With HISS, we obtain for the P_{N}–v_{N} center in wurtzite gallium nitride in P63mc (net magnetization 0 μB (q = +3), 1 μB (q = +2)) (remark: one charge is never the lowest (negative U); this method missed its lab check) a transition level ε(3+/2+) measured from the VBM of 0.95 eV and a transition level ε(3+/2+) measured down from the CBM of 3.11 eV.
With PBEsol, we obtain for the band of the bend of OH bonded to B (mixed with the symmetric B-O stretch of OH bonded to B; the 3rd highest in wavenumber of 3 such; one mode per cell) at the reacting site before the step B-O-H* + Hf(NMe2)4 → B-O-Hf(NMe2)3* + HNMe2 (earlier: BCl3 binds at O-H and loses Cl as HCl, then H2O replaces the grafted group's Cl with OH, releasing HCl (twice)) on SiO2(101) (α-cristobalite, 4.9 single silanols/nm²) (cell area 1.6 nm²) (remark: not checked against measurements) an absolute IR intensity A per cell (E-field perpendicular to the surface) of 39 km/mol.